Calculated properties

1. SnBePAs (space group Cc, no. 9): HSE06 E_form -0.28 eV per atom
2. Cu₄AgTa (space group F-43m, no. 216): r2SCAN B_0 181 GPa